First-principles data

NiPtTi2Si4 (space group #6), +1.6% (001) biaxial strain by MACE-MPA-0 (machine-learned potential) => ΔE vs. the undeformed cell 2.061 meV per atom, average in-plane normal stress (+ tensile, − compressive) 1.398 GPa
B2AlP2As (space group #156), +2.4% strain along [0001], no Poisson relaxation by TPSS => ΔE vs. the undeformed cell 7.636 meV per atom, tension-positive uniaxial stress 6.568 GPa
half-Heusler SnAuMg (space group #216), uniaxial strain ε = +1.2% along [110] by PET-OMAD-S (machine-learned potential) => ΔE vs. the undeformed cell 0.825 meV per atom, tension-positive uniaxial stress 1.009 GPa
orthorhombic CaBr2, uniaxial strain ε = -0.5% along [010] by PET-OMat-S (machine-learned potential) => ΔE vs. the undeformed cell 0.036 meV per atom, tension-positive uniaxial stress -0.100 GPa
ZnHg4Se5 (space group #160), -0.5% (0001) biaxial strain by Stillinger-Weber (force field) => ΔE vs. the undeformed cell 0.414 meV per atom, average in-plane normal stress (+ tensile, − compressive) -0.490 GPa
Nb2Zr2HfC2N3 (space group #44), uniaxial strain ε = +2.4% along [100] by MACE-MPA-0 (machine-learned potential) => ΔE vs. the undeformed cell 7.054 meV per atom, tension-positive uniaxial stress 7.896 GPa
CoVSi (space group #38), (001)-plane biaxial strain: +3%, cell clamped out of plane by DFT-PBEsol (remark: doubtful) => ΔE vs. the undeformed cell 33.04 meV per atom
KB2C6 (space group #38), uniaxial strain ε = +1% along [010] by DFT-PBE (remark: doubtful) => ΔE vs. the undeformed cell 1.156 meV per atom
LiC (space group Immm), +4.5% biaxial strain in the (001) plane by PBE+D3 => ΔE vs. the undeformed cell 16.45 meV per atom, average in-plane normal stress (+ tensile, − compressive) 5.037 GPa
In2ScGaO6 (space group R3), -1.6% uniaxial strain along [11-20] by PET-OMat-S (machine-learned potential) => ΔE vs. the undeformed cell 1.891 meV per atom, tension-positive uniaxial stress -3.069 GPa
alpha-MoNa2O4, +2% (001) biaxial strain by BLYP => ΔE vs. the undeformed cell 3.297 meV per atom, average in-plane normal stress (+ tensile, − compressive) 1.753 GPa
Ru2ReYSi2 (space group #65), uniaxial strain ε = +1% along [100] by DFT-PBE => ΔE vs. the undeformed cell 1.158 meV per atom, tension-positive uniaxial stress 2.457 GPa